HSE06 gives Ga2Al2NP3 [Cm] (+2% biaxial strain in the (100) plane) a volume per atom of 18.1 A^3/atom.